Calculated properties

NaScF4 in Cc / r2SCAN meta-GGA / high-frequency dielectric constant 2.25 / frequency of the softest optical mode at the Brillouin-zone center 82 cm^-1 / maximum zone-center phonon frequency with LO-TO splitting 638 cm^-1 / mean infrared-active phonon frequency 159 cm^-1
LiCuF4 in I4/mcm / r2SCAN meta-GGA / high-frequency dielectric constant 3.08
MgCdSi2As4 in I-4 / r2SCAN meta-GGA / high-frequency dielectric constant 9.90
TlAgSe in Cmce / r2SCAN meta-GGA / high-frequency dielectric constant 12.78
USb2O6 in C2/m / r2SCAN meta-GGA / high-frequency dielectric constant 5.26
NaSnP in P3m1 / r2SCAN meta-GGA / high-frequency dielectric constant 9.02
Ba(N3)2 in P21/m / HSE06 hybrid DFT / high-frequency dielectric constant 2.84 / frequency of the softest optical mode at the Brillouin-zone center 45 cm^-1 / maximum zone-center phonon frequency with LO-TO splitting 2303 cm^-1
RbB2F7 in Pc / r2SCAN meta-GGA / high-frequency dielectric constant 1.79
K2TlAlTe4 in I-42m / DFT (PBEsol) / high-frequency dielectric constant 8.99 / frequency of the softest optical mode at the Brillouin-zone center 39 cm^-1 / maximum zone-center phonon frequency with LO-TO splitting 307 cm^-1 / mean Born dynamical charge on Tl 3.05 e / largest principal refractive index 3.38
CdSiP2 in Pca21 / r2SCAN meta-GGA / high-frequency dielectric constant 9.59
LaIBr2 in P21/m / r2SCAN meta-GGA / high-frequency dielectric constant 4.60
CsNaS in P4/nmm / r2SCAN meta-GGA / high-frequency dielectric constant 3.60
LaB2N3 in Cm / r2SCAN meta-GGA / high-frequency dielectric constant 5.53 / frequency of the softest optical mode at the Brillouin-zone center 196 cm^-1 / maximum zone-center phonon frequency with LO-TO splitting 1343 cm^-1
Cs2PbClF3 in I4mm / r2SCAN meta-GGA / high-frequency dielectric constant 2.63
Hg2SnS4 in I-4 / r2SCAN meta-GGA / high-frequency dielectric constant 7.10 / frequency of the softest optical mode at the Brillouin-zone center 36 cm^-1 / maximum zone-center phonon frequency with LO-TO splitting 354 cm^-1
KCuZrSe3 in Cmcm / r2SCAN meta-GGA / high-frequency dielectric constant 8.99